DFT results

ZnBeS2 [I-42d, tetragonal] was studied in r2SCAN, where its vibrational free energy (50 K) equals 56 meV/atom, its vibrational free energy (100 K) equals 55 meV/atom, its vibrational free energy (200 K) equals 44 meV/atom, its vibrational free energy (298 K) equals 26 meV/atom, its vibrational free energy (600 K) equals -69 meV/atom and its vibrational free energy (1000 K) equals -252 meV/atom.
Within r²SCAN with spin–orbit coupling, hole transport in Sr2BiSbO6 [C2/m, monoclinic] is found to have a Seebeck coefficient at 600 K (doping 1e+18 per cm³) of 692 μV/K, a Seebeck coefficient at 600 K (doping 1e+19 per cm³) of 494 μV/K, a Seebeck coefficient at 600 K (doping 1e+20 per cm³) of 297 μV/K and a Seebeck coefficient at 600 K (doping 1e+21 per cm³) of 111 μV/K.
HfNi5 [F-43m, cubic] was studied in r2SCAN, where its highest phonon frequency equals 410 cm-1, its mean phonon frequency equals 188 cm-1, its Debye temperature of the mean phonon frequency equals 360 K, its widest phonon gap equals 26 cm-1, its zero point energy equals 34.9 meV/atom and its isochoric specific heat at 298 K equals 0.293 J/(g K).
Within r2SCAN, GdNi2O4 [Fd-3m, cubic] is found to have a site moments (Gd) of 6.81 μB and a site moments (Ni) of 1.33 μB.
Within r²SCAN+rVV10 and r²SCAN, HgGeS [P3m1, trigonal] is found to have a strongest infrared line of 247 cm-1, a strongest infrared line's intensity of 534 km/mol, a total infrared intensity of 612 km/mol and a highest polar longitudinal frequency of 386 cm-1.
Within r2SCAN, YCuSeS [P3m1] (remark: without LO-TO splitting) is found to have a top optical phonon of 321 cm-1.
Tl2GeS3 [P-1, triclinic] was studied in r²SCAN+rVV10, where its volume equals 26 Å³/atom.
D8m Mo5Si3 was studied in r2SCAN, where its highest phonon energy equals 60 meV.